DFT results

According to HSE06 hybrid DFT, Sc3Rh2Ag(110) surface in P4/mmm (6.8 Å thick film) has an electron work function of 3.81 eV.
According to DFT (PBEsol), antimony substituting for silicon in Cu2FeSiSe4 in Fmm2 (on 1 of 4 sublattice sites) has a lattice parameter a of 7.821 Å, a unit cell dimension b of 7.808 Å, a unit-cell edge length c of 10.93 Å, a ⟨dNN⟩ (dopant site, 4-fold coordination) of 2.644 Å and a ΔV/V (per-atom volumes) of 2.482 %.
At the rev-vdW-DF2 level, Sc2BiS in R-3m (remark: doubtful: it includes the strain energy of another functional's geometry) shows a formation energy per atom of -1.32 eV atom⁻¹.
According to DFT (PBEsol), carbon substituting for nitrogen (site 2 of 2) in Ga7N2P2As3 in P1 (on 1 of 4 sublattice sites) (remark: doubtful) has an energy of substitution of 1.75 eV.
At the r2SCAN+D3(BJ) level, a sheet of SbNbSe4 in C2/m (1-layer) shows an average nearest-neighbor distance of 2.604 Å, a vertical height h between the lowest and highest atoms of 3.136 Å, a lattice parameter a of 7.431 Å and a unit cell dimension b of 13.54 Å.
According to r2SCAN+rVV10, PtPd2Te3Se3 in R3 has an average volume per atom of 22.2 Å^3/atom.
At the DFT (PBEsol) level, CuAlSTe in I2_12_12_1 shows a calculated maximum bandgap in the neighbourhood of the Fermi energy of 0.711 eV and a calculated highest occupied to lowest unoccupied eigenvalue gap of 0.711 eV.
At the HSE06 hybrid DFT level, Nb2WMo4(100) surface in Fmm2 (4.7 Å thick film) shows an electronic DOS in a window of about ±0.2 eV centered on the Fermi energy of 0.488 states/eV per atom.
At the r2SCAN meta-GGA level, Ag3Cu in P4/nmm shows an average volume per atom of 15.8 Å^3/atom.
According to HSE06 hybrid DFT, ZrTi6Ge4(0001) surface in R-3m (7.0 Å thick film) has an electronic DOS in a window of about ±0.2 eV centered on the Fermi energy of 0.779 states/eV per atom.
According to EAM (force field), Au3AgCu2 in P4/mmm (remark: without LO-TO splitting) has a maximum zone-center phonon frequency (no LO-TO splitting) of 193 1/cm.
At the r2SCAN meta-GGA level, Re substituting for Ca in titanite-type CaGe2O5 in C2/c (16.7% Re) shows a lattice parameter a of 6.487 Å, a unit cell dimension b of 8.804 Å, a unit-cell edge length c of 6.923 Å, a ⟨dNN⟩ (dopant site, 7-fold coordination) of 2.411 Å and a ΔV/V (per-atom volumes) of -0.644 %.